Simulation summary

short-circuited TiN(111)/Al0.67Sc0.33N(0001)/TiN(111) capacitor with a wurtzite film and Ti-terminated electrodes, 8 cation planes thick, ordered alloy with zigzag chains of the rarer cation, rock-salt TiN strained to fit the film, abrupt single-domain model, with 1/3 N removed and 1/3 O added for each outermost cation at its top interface, at the top electrode by PBEsol with a finer k-mesh on r2SCAN+rVV10 geometries (remark: the same calculation in r2SCAN+rVV10 missed its lab check; the electrode is strained by up to 5.6%; a band edge may be pinned at the Fermi level; includes any change in the interface's bonding) => change in electron barrier height on polarisation reversal (pointing away from the electrode minus towards it) -0.40 eV
ordered Hf0.5Zr0.5O2 [Pc], N-W pair (N(O)–W(Hf)), polar orthorhombic phase, Hf and Zr in alternate (001) planes, charge -1, spin 1, on the O site with 2 Hf and 2 Zr at a mean 2.19 Å, about C1 symmetry, nucleus: Hf with 6 O at 2.06 to 2.24 Å and 1 N at 2.19 Å, 3.42 Å from the atom with the most spin by DD-PBE0 on HSE06 geometries (remark: hardly checked against measurements for such a metal; the isotropic part lacks core polarization) => isotropic component of the ¹⁷⁷Hf hyperfine tensor 13.9 MHz, dipolar ¹⁷⁷Hf hyperfine coupling constant T (A∥ = a_iso + 2T) 0.54 MHz
a-HfO2 on a-SiO2, interstitial H (charge -1; 0.4 Å into the amorphous SiO2 from the interface; nearest its centre are H at 0.0 Å, Si at 1.4 Å and O at 2.4 Å) in a stack by PBEsol on HSE06 geometries (remark: atoms' shifts narrowly missed their lab check; one small model of the interface; includes a wider rearrangement of the stack) => initial-state ΔBE(O 1s) due to the defect (single atom, higher ΔBE of 2 site types 2.7 Å from defect center) -0.10 eV, initial-state contribution to the defect-induced O 1s binding-energy shift of an atom 2.8 Å from the defect's center -0.14 eV, initial-state contribution to the defect-induced O 1s binding-energy shift of an atom 2.9 Å from the defect's center -0.17 eV, initial-state contribution to the defect-induced Hf 4f binding-energy shift of an atom 3.0 Å from the defect's center -0.44 eV, initial-state contribution to the defect-induced O 1s binding-energy shift of an atom 3.1 Å from the defect's center -0.09 eV, initial-state contribution to the defect-induced Si 2p binding-energy shift of an atom 3.1 Å from the defect's center -0.15 eV
Li and Si co-doped wurtzite GaN (8.33% and 16.7% of cation sites, respectively), fully relaxed, one Ga36Si8Li4N48 SQS, lowest unconstrained polarization switching pathway found for 48 f.u. by r2SCAN+rVV10 => volume per cation site at the transition state 22.29 Å^3, axial ratio c/a of the saddle-point configuration 1.651, computed band gap E_g (at the transition state) 1.33 eV
amorphous Ga-Zn-O with Ga:Zn = 1:5, Zn atom (bonded to 4 O; 3.03 Å from the defect) at interstitial H (charge -1; as H on metal; nearest metals Zn at 1.5 Å, Zn at 2.0 Å, Zn at 2.7 Å, Zn at 2.8 Å and Zn at 3.0 Å) by r²SCAN (remark: not checked against measurements; a learned potential made the glass; usually not the lowest form at this charge; without the cell's charged background, about 0.2 eV higher per unit of positive charge; with the core hole its sign may differ) => initial-state ΔBE(Zn 1s) vs. the Zn mean in the defect-free film 0.00 eV, initial-state zinc 1s core-electron binding energy minus that of the same atom without the defect 0.09 eV
OsAl [Pm-3m], free-standing 0.45 nm diameter [110] nanowire, 5 atoms per repeat, as Al3Os2 by r²SCAN (remark: this method missed its lab check on elements' work functions; partly reconstructed from the ideal cut; magnetic here, unlike the bulk, perhaps spuriously) => electron work function 4.13 eV
ZrN(100) slab, initially bare, with F surface coverage of 19.1 atoms per square nanometre, reaction HF(g) → F(surface) + 1/2 H2(g), surface unit cell of 0.84 nm² by r2SCAN+rVV10 (remark: not checked against measurements; a rebuilt layer, which a real surface needn't reach; the slab may be too thin) => avg. reaction energy, zero to current coverage -1.77 eV
o-HfO2 [Pca21], Sc-Zr pair (Sc(Hf)–Zr(Hf)), charge 0, spin 1/2, about C1 symmetry, nucleus: Sc with 7 O at 2.11 to 2.30 Å, part of the defect, 2.16 Å from the atom with the most spin by PBEsol on HSE06 geometries (remark: the electron may be partly the host's own) => site spin magnetisation (Voronoi-cell integration) -0.010 electrons
CH3CH(CH3)OH* dissociation to CH3CH(CH2)OH* + H* on CH2CHCHCH2/Mo(110) with 1.8 CH2CHCHCH2 species/nm², 1.12 nm² surface supercell by optB88-vdW//rev-vdW-DF2 (remark: the same calculation in rev-vdW-DF2 missed its lab check on clean surfaces' barriers; the layer has a lower arrangement that the search missed; any barrier to entering the layer is left out) => E_a,app (from the gas-phase reactant) -0.19 eV
polar orthorhombic (Pca21) Hf0.5Zr0.5O2 with Ca on 6.25% of the cation sites and compensating vacancies on 3.12% of the O sites, film constrained in plane to the (001) net of the polar phase, biaxially strained by 0%, own lowest-energy orientation, alloy modeled by one Hf15Zr15Ca2O62 SQS by HSE06 on r2SCAN+rVV10 geometries (remark: not checked against measurements) => HOMO offset relative to the polar Pca2_1 film, with levels aligned at the anions 0.00 eV, lowest unoccupied level relative to that of the polar Pca21 film, aligned at the anions 0.00 eV
amorphous In-Zn-O with In:Zn = 1:2, O atom (bonded to 3 In and 1 Zn; 2.82 Å from the defect) at interstitial H (charge +1; as a hydroxyl; nearest metals Zn at 2.3 Å, Zn at 2.4 Å, In at 2.5 Å, Zn at 2.5 Å and Zn at 2.6 Å) by HSE06 on r2SCAN geometries (remark: such values missed their lab check; a learned potential made the glass) => NQCC C_Q for ¹⁷O -2.09 MHz
one Cr atom on free-standing pristine monolayer 1H-MoS2, at 6% biaxial tension, where it lands, in a periodic sheet of 81 atoms by r2SCAN+rVV10 (remark: the spin state depends on the k-mesh) => E_HOMO − E_vac (atom side) -5.04 eV, energy of the lowest unoccupied state referenced to the atom-side vacuum level -4.88 eV
amorphous In-Ga oxide (In:Ga = 1:1), O atom (bonded to 1 In and 2 Ga; 2.85 Å from the defect) at an O vacancy (charge 0; the missing O was bonded to 3 In and 1 Ga; nearest metals Ga at 1.6 Å, In at 2.1 Å, In at 2.3 Å, In at 2.6 Å and In at 3.2 Å) by r²SCAN (remark: such values missed their lab check; a learned potential made the glass) => NQCC C_Q for ¹⁷O 4.66 MHz, asymmetry η_Q of the quadrupole coupling tensor 0.37
OH⁻-induced rupture of the Si–Si bond in the model silicon cluster SiF3-SiF3 in water, microsolvated by 3 extra waters, 1 mol/L etchant, associative route by r2SCAN-D4/SMD//B3LYP-D4 (remark: this method missed its lab check; in ωB97M-V/SMD it lies below a neighboring minimum, so is no barrier from that side) => Gibbs energy of the fourth transition state relative to the separated reactants (Si-O forms and 2 H transfers, 25 °C) -96.7 kJ/mol
(2×1)-reconstructed Ge(100) surface with one Ge–SH and one Ge–H per dimer, all Ge–SH on the same side of the row, Cl atom (in ClMoO2; bonded to Mo) of the adsorbed product of the step S-H* + MoO2Cl2 → S-MoO2Cl* + HCl, 0.78 nm⁻² coverage by r2SCAN ΔSCF on r2SCAN+rVV10 geometries (remark: its lab check passed, but had no case like this; the product may have lower forms; less sure, as electrons probably drifted into a level that the hole pulls down) => Cl 2p3/2 binding energy (referenced to the vacuum level of the adsorbate-free surface, calibrated to one measured line) 204.19 eV
B1 MgO, Ga-Li pair (Ga(Mg)–Li(Mg)), lowest-energy configuration for each charge state by DD-r2SCAN (remark: not checked against measurements) => relaxation volume (charge state +1, electron reservoir at the VBM) -0.3 Å^3, relaxation volume (charge state +1, electron reservoir at the CBM) 10.0 Å^3
ScAl [Pm-3m], scandium atoms randomly occupying aluminum lattice sites, 6.1 per 100 lattice sites, i.e. 12% of the Al sublattice, ferromagnetic initialization by LDA on PBEsol geometries (remark: relaxed without spin) => Fermi-level DOS per atom 0.78 states/(eV atom)
Zn on Ru's site in amorphous Ru72B28, mean over sites by RPBE on r2SCAN geometries (remark: not checked against measurements; a learned potential made the glass; some hops differ from the host atom's; sites were chosen for an easy hop of the host's atom) => E_bind to an adjacent Ru vacancy (> 0 for attraction) 0.24 eV
reaction RhCp(CO)2* → Rh(CO)2* + (Cp)* on Rh(211) precovered with 11.2 H per nm², 1.78 nm² surface supercell by harmonic transition-state theory on RPBE//rev-vdW-DF2 (remark: only an estimate, as no saddle converged; may be too fast, as any rise to the separated fragments isn't counted) => log10 of the probability of reaction per impinging gas molecule at 300 °C, provided the layer does not block it -0.1
WO3 [P21/c], Cd on the W site (Cd(W)) by r2SCAN with HSE06 band edges (remark: a charge may not be stable; the host's gap is unsure; the carriers probably lie mostly on the host's atoms) => (+2/+1) level relative to the valence band maximum 1.25 eV, (+2/+1) level's depth below the conduction band minimum 1.86 eV, (+1/0) level relative to the valence band maximum 1.34 eV, (+1/0) level's depth below the conduction band minimum 1.76 eV
amorphous phase of In-Ga-Zn-O with 1:3:6 cation stoichiometry, Zn atom (neighbours O at 1.92, 2.09 and 2.15 Å; H at 1.62 Å; nearest metal Ga at 2.85 Å; 1.62 Å from the defect) at an O vacancy holding one H (charge -1; as H on metal; the missing O was bonded to 3 In and 1 Zn; nearest metals In at 2.1 Å, Zn at 2.3 Å, In at 2.4 Å, In at 2.4 Å and In at 3.1 Å) by r2SCAN ΔSCF (remark: not checked against measurements; a learned potential made the glass; it may ionize in a larger cell; metals trap two of the electrons, and in HSE06 such forms are almost never as stable as charge +1; without the cell's charged background, about 0.2 eV higher per unit of positive charge) => ΔE_B(Zn 2p) with respect to the pristine-film Zn average 0.34 eV
polar orthorhombic HfO2 (space group Pca2_1) with 12.5% of the cations replaced by Y and 6.25% by W, at zero stress, single quasirandom Hf26Y4W2O64 supercell without domain walls, tensor axes: 1 long axis, 3 along P (P = 0 in fluorite) by r2SCAN+rVV10 (remark: not checked against measurements) => elastic modulus C11 335 GPa, elastic modulus C22 373 GPa, elastic modulus C33 371 GPa, elastic modulus C23 122 GPa, elastic modulus C13 99 GPa, elastic modulus C12 128 GPa
β-Ga2O3, Li-Si pair (Li(Ga)–Si(Ga)), charge 0, at a 4-fold site of Ga, C1 symmetry, local vibrational mode: the highest of 3, mainly a stretch of O-Si by r²SCAN (remark: its lab check passed, but had no case like this) => ²⁸Si→³⁰Si isotope shift of the harmonic frequency for the defect's Si atom -12.3 1/cm, ¹⁶O → ¹⁸O isotope shift of the harmonic frequency for an O atom 1.60 Å from the defect Si atom -31.9 1/cm
polar orthorhombic HfO2 (space group Pca2_1) with 6.25% of the cations replaced by Si and 6.25% by Ti, no applied stress, one quasirandom Hf28Si2Ti2O64 supercell, single-domain homogeneous reversal by way of the T phase (P4_2/nmc) by r2SCAN+rVV10 (remark: this method missed its lab check; the polar phase is strongly distorted; the tetragonal structure is distorted; real films switch at far lower fields) => homogeneous-switching coercive field from the path's steepest slope, forward 13.3 MV/cm, theoretical intrinsic coercivity from the steepest slope of the polarization-reversal path, backward 12.3 MV/cm